Computed values

formula, space group, case, functional, remark, result
"As-substituted 2H-MoSe₂ (P63/mmc, 2.08% of Se replaced, N_As = 6.7×10²⁰ cm⁻³)", -, "bulk layered crystal, periodic array of neutral dopants, at the undoped r2SCAN+rVV10 lattice, no spin-orbit coupling", HSE06 on r2SCAN+rVV10 geometries, this method missed its lab check, calculated ΔE_g on doping (host-like band edges) -0.100 eV
TaN(001)/a-HfO₂/TaN(001) stack, -, mean line of the regular O atoms 3 to 5.5 Å from the metal in the amorphous HfO2 in a stack, PBEsol on r2SCAN geometries, one small model of the interface, standard deviation of the site-resolved initial-state O 1s XPS shifts 0.25 eV
amorphous 2:1:1 indium-gallium-zinc oxide, -, "In atom (with a share of the trapped electrons; neighbours O at 2.11, 2.12 and 2.21 Å; nearest metal Zn at 2.66 Å; 4.05 Å from the defect) at interstitial H (charge -1; as a hydroxyl; nearest metals Zn at 2.5 Å, Zn at 2.6 Å, In at 2.6 Å, In at 2.8 Å and Ga at 2.8 Å)", r2SCAN ΔSCF, "not checked against measurements; a learned potential made the glass; metals trap two of the electrons, and in HSE06 such forms are almost never as stable as charge +1; includes a lasting rearrangement of the glass; without the cell's charged background, about 0.2 eV higher per unit of positive charge", ΔBE(In 3d) relative to the In mean in the defect-free film -0.17 eV
reaction Co(iPr-amd)2(g) + 3/2 Al(CH3)2Cl(g) → CoAl(s) + 1/2 AlCl3(g) + 17/6 CH3CHCH2(g) + 2 CH3CN(g) + 2 HCN(g) + 9/2 CH4(g), -, "iPr-amd: N,N'-diisopropylacetamidinate", r2SCAN+rVV10//rev-vdW-DF2, "this method missed its lab check, putting depositions too far uphill", ΔE_elec of reaction 4.27 eV; ΔG at 200 °C with each gas at 1 bar -3.23 eV; ΔG at 300 °C with each gas at 1 bar -4.62 eV; ΔG at 400 °C with each gas at 1 bar -6.00 eV
diamond cubic Si, Fd-3m, "Al on Si's site next to Zn on Si's site, charge 0, spin 1/2, about Cs symmetry, nucleus: Si with 4 Si at 2.36 to 2.37 Å, 3.82 Å from the atom with the most spin, mean of 2 alike", HSE06, the cell is far too small for this state, site spin magnetisation (Voronoi-cell integration) 0.019 electrons; atomic s spin population ρ_s (PAW sphere) 0.001 electrons; p-projected spin magnetization within the atom's PAW sphere 0.009 electrons; integrated d spin density inside the atomic PAW sphere 0.001 electrons
rutile GeO₂, "P4₂/mnm, no. 136", "yttrium substitutional on germanium (Y_Ge), in its lowest form at each charge", DD-r2SCAN, the supercell may bias an open shell's anisotropy; not checked against measurements, lowest principal value of the force dipole tensor at defect charge q = 0 (positive when it dilates the crystal) 22.8 eV; intermediate eigenvalue of the elastic dipole tensor in charge state 0 (positive for lattice expansion) 29.3 eV; largest eigenvalue of the defect force-dipole tensor at charge 0 (positive when the defect expands the lattice) 37.9 eV
adsorbed CF₃ on clean TiN(100), -, "coverage 0.86 per nm², intact", rev-vdW-DF2, -, shortest C-Ti bond length between adsorbate and surface 2.28 Å
InGaZnO₄, "P2/m, no. 10", "defect pair of a tungsten substitutional on indium and a missing indium atom (W_In–V_In), Ga and Zn ordered in rows, charge +2, spin 1, on the In site with 6 O at a mean 2.19 Å and the In site with 6 O at a mean 2.19 Å, about C2 symmetry, nucleus: Zn with 5 O at 1.95 to 2.18 Å, 2.04 Å from the atom with the most spin, mean of 2 alike", PBEsol on HSE06 geometries, the isotropic part lacks core polarization, isotropic part of the zinc-67 hyperfine coupling -13.4 MHz; ⁶⁷Zn anisotropic hyperfine constant b (A∥ = a + 2b) 3.52 MHz
adsorbate-free wurtzite-type ZnO(101̄0), -, "C atom (in C3H9Si; bonded to 3 H and Si; one of 3 alike) of the adsorbed product of the step SiMe3(NMe2) → SiMe3* + NMe2*, coverage 0.75 per nm²", HSE06 ΔSCF on r2SCAN+rVV10 geometries, not checked against measurements; the product may have lower forms, E_B(C 1s) − E_B(C 1s of C bonded to 3 H and one Si in SiMe3(NMe2) gas) -0.19 eV
gaseous BH3(NMe3), -, name: trihydrido(trimethylamine)boron, ωB97X-D3(BJ), -, Hirshfeld atomic charge of B -0.10 e; Hirshfeld charge per terminal H on the central B atom -0.11 e; Hirshfeld charge on the trimethylamine ligand 0.41 e
gaseous Te(OH)(OiPr), -, name: hydroxo(isopropoxo)tellurium, ωB97X-D3(BJ), -, zero-point vibrational energy 3.064 eV
Al(CH3CH(CH2)CH3)F adsorbed on Al-terminated Al3Ti(110), -, -, rev-vdW-DF2, -, net adsorbate charge (Bader partitioning of the electron density) -0.58 e; work function shift on adsorption at 1 adsorbate per 1.4 nm² -0.08 eV; highest unscaled harmonic adsorbate frequency ω_max 3002 cm^-1
the gas-phase reaction Sr(OiPr)2 → Sr(OH)(OiPr) + propene, -, -, transition-state theory on CCSD(T)//PBE0-D3(BJ), not checked against measurements, base-10 logarithm of the high-pressure limiting rate constant (in s⁻¹) at 200 °C -15.4; base-10 logarithm of the high-pressure limiting rate constant (in s⁻¹) at 300 °C -10.4; base-10 logarithm of the high-pressure limiting rate constant (in s⁻¹) at 400 °C -6.8
gas-phase reaction Nb(OiPr)5 → Nb(OiPr)4 + OiPr, -, -, a collision-limit estimate on r2SCAN-D4//PBE0-D3(BJ), not checked against measurements, upper-limit estimate of log10(k_∞ / s⁻¹) at T = 200 °C -21.0; upper-limit estimate of log10(k_∞ / s⁻¹) at T = 300 °C -13.7; upper-limit estimate of log10(k_∞ / s⁻¹) at T = 400 °C -8.6
NaCl-type Al₀.₇₅Sc₀.₂₅N with magnesium substituting for 2.08% of the cations and oxygen for 2.08% of the anions, -, "stress-free, one quasi-random Al35Sc12MgN47O cell", LDA, not checked against measurements, lattice parameter a 4.141 Å
"surface reaction CH₂NCH₂CH₂N_ads → CHNCH₂CH₂N_ads + H_ads on NiAl(110), Al/Ni termination", -, -, harmonic transition-state theory on rev-vdW-DF2, this method missed its lab check on barriers, "log10 of the rate constant of the forward reaction in s⁻¹ at 200 °C 6.0; log10 of the rate constant of the forward reaction in s⁻¹ at 300 °C 7.4; log10 of the rate constant of the forward reaction in s⁻¹ at 400 °C 8.3; log₁₀(k_−1/s⁻¹), reverse step, per site with θ = 1 for each reacting adsorbate, T = 300 °C 6.0"